Computed values

compound  case  theory  remark  result
amorphous InGaZnO4  Ga atom (bonded to 4 O; 3.97 Å from the defect) at an O vacancy (charge +2; the missing O was bonded to 3 In and 1 Ga; nearest metals Ga at 2.2 Å, In at 2.2 Å, In at 2.3 Å, In at 2.6 Å and Ga at 3.4 Å)  r²SCAN  not checked against measurements; a learned potential made the glass; without the cell's charged background, about 0.2 eV higher per unit of positive charge; with the core hole its sign may differ  initial-state contribution to the Ga 1s binding energy shift from the average over Ga atoms in the defect-free film 0.33 eV; Ga 1s binding energy shift in the initial-state approximation, relative to the same atom without the defect 0.17 eV
N-site-doped GaN (P63mc, [Te]/([Te]+[N]) = 6.25%, N_Te = 2.7×10²¹ cm⁻³)  neutral dopants on a regular lattice, r2SCAN cell of the dopant-free crystal, SOC off  r²SCAN  not checked against measurements; its carriers are neither clearly free nor bound; the valence band edge is ill-defined  mean energy of the Te p level in the valence band (above the valence band edge) -0.19 eV; bottom of the Te p level in the valence band (above the valence band edge) -0.37 eV; top of the Te p level in the valence band (above the valence band edge) 0.00 eV; filling of the Te p level in the valence band 100 %; share on Te of the Te p level in the valence band 31 %
gaseous Fe(nacnac)2  nacnac: N,N'-dimethyl-2,4-pentanediiminato  ωB97M-V//PBE0-D3(BJ)  a ground state's spin is unsure  relative energy of the triplet spin state with respect to the quintet 28.4 kJ/mol; energy of the broken-symmetry singlet relative to the quintet 72.7 kJ/mol
bare InP(110) following chlorine adsorption, 5.4 × 10¹⁴ cm⁻² Cl added  reaction Cl(g) → Cl(surface), periodic surface cell, 1.47 nm² in area  r2SCAN+rVV10  this method missed its lab check on metals; a rebuilt layer, which a real surface needn't reach  ΔEr averaged over coverage from 0 to this value -3.29 eV
step from cyclo[C(C(CH2)2)CH(O)CHC(CH)CHCH]* and O* (initial state) to cyclo[C(C(CH2)2)CH(O)CHC(C)CHCH]* and OH* (final state) on the Ru(0001) facet  -  r2SCAN+rVV10//rev-vdW-DF2  the same calculation in rev-vdW-DF2 missed its lab check  activation energy Ea (reference: reactants adsorbed separately) 1.55 eV
polar orthorhombic (space group No. 29) ZrO2 co-substituted with La (6.25% of cation sites) and Gd (6.25% of cation sites) plus compensating O-site vacancies (3.12% of O sites)  no applied stress, random alloy modelled by one Zr28La2Gd2O62 SQS, single-domain, axis convention: 1 the longest axis, 3 parallel to P on the fluorite-referenced branch  GGA-PBEsol  not checked against measurements; the polar phase is strongly distorted  e31 piezoelectric coefficient 1.72 C/m²; e32 piezoelectric coefficient -0.55 C/m²; e15 piezoelectric coefficient 0.29 C/m²; e24 piezoelectric coefficient 1.05 C/m²
gas-phase reaction Bi(OiPr)3 + H2O → Bi(OH)(OiPr)2 + iPrOH  -  transition-state theory on r2SCAN-D4//PBE0-D3(BJ)  not checked against measurements; the saddle lies below the separated products; the barrier from the reactants' complex may be much higher  common logarithm of the pseudo-unimolecular rate constant in s⁻¹ at 200 °C with the co-reactant at 100 Pa 1.9; common logarithm of the pseudo-unimolecular rate constant in s⁻¹ at 300 °C with the co-reactant at 100 Pa 2.0; common logarithm of the pseudo-unimolecular rate constant in s⁻¹ at 400 °C with the co-reactant at 100 Pa 2.1
bixbyite Sc2O3  Mg atom occupying a Sc lattice site, Wyckoff 24d, CN = 6 (O), d_avg = 2.12 Å  r²SCAN  -  no. of unpaired e⁻ (charge +1) 0.0; no. of unpaired e⁻ (charge 0) 1; no. of unpaired e⁻ (charge -1) 0.0
HfF4 (100) with one HfF4 unit added  reaction Hf* + 4 F* + 2 CH4(g) → HfF2(CH3)2(g) + 2 HF(g) at the added Hf atom (originally bonded to 6 F), periodic surface cell, 1.52 nm² in area  RPBE//r2SCAN+rVV10  r2SCAN+rVV10 missed its lab check on which materials etch  net reaction energy per atom removed 4.43 eV
bare (100) face of TiN  O atom (bonded to H and C; donating an H bond to N) of intact adsorbed EtCOOH, coverage 0.86 × 10¹⁴ cm⁻²  r2SCAN ΔSCF on r2SCAN+rVV10 geometries  not checked against measurements; at best metastable, as a reacted form is lower  initial-state part of the O 1s shift (relative to O bonded to H and C in gaseous EtCOOH, after adding the adsorbate-free surface's work function) -0.25 eV
Σ3 [1-10] (22-1)/(001) ATGB in rocksalt TaC  -  GGA-PBEsol  not checked against measurements  γGB 1.989 J/m2
a-In–Ga–Zn–O with cation ratio In:Ga:Zn = 3:1:2  H atom (of a hydroxyl; nearest O at 0.972 and 2.37 Å; its O has In at 2.32 Å (which has 6 O), In at 2.34 Å (6 O), In at 2.36 Å (6 O)) at interstitial H (charge +1; as a hydroxyl; nearest metals In at 2.6 Å, In at 2.6 Å, In at 2.7 Å, In at 3.1 Å and In at 3.3 Å)  HSE06 on r2SCAN geometries  such values missed their lab check, which had only other elements; a learned potential made the glass  ²H QCC (C_Q) 0.291 MHz; asymmetry ηQ of the quadrupole coupling tensor 0.03